First-principles data

PBE run on Rh4V3Ge6 [I4/mmm] finished: unit-cell parameter a = 3.868 Å, cell length c = 27.09 Å
PBEsol run on BaSrTi2O6 [R3m], -2% biaxial strain in the (0001) plane finished: unit-cell parameter a = 5.473 Å, cell length c = 13.85 Å, crystal density = 5.780 g/cm3, mean distance to the closest neighbouring atom = 2.069 Å, shortest Ti–X distance (X in the first shell) = 1.904 Å, maximum first-shell bond length around titanium = 2.012 Å
PBE run on Zr3PtS8 [R-3m], (11-20) in-plane biaxial strain of -3% finished: unit-cell parameter a = 7.277 Å, cell length c = 16.71 Å, crystal density = 4.606 g/cm3, mean distance to the closest neighbouring atom = 2.488 Å, shortest Zr–X distance (X in the first shell) = 2.541 Å, maximum first-shell bond length around zirconium = 2.584 Å
PBEsol run on Ni2NH [P-4m2], at p = 4 GPa finished: unit-cell parameter a = 2.601 Å, cell length c = 4.667 Å, crystal density = 6.963 g/cm3, mean distance to the closest neighbouring atom = 1.715 Å, shortest Ni–X distance (X in the first shell) = 1.680 Å, maximum first-shell bond length around nickel = 1.817 Å